Computed values

orthorhombic K$_2$MnI$_3$Cl$_3$ (Fmm2, #42) by PET-OMat-S (machine-learned potential) (remark: doubtful: the cell and its end members may not have kept one structure) -> energy of mixing from K2MnCl6 and K2MnI6 in the Fm-3m structure 10.13 meV/atom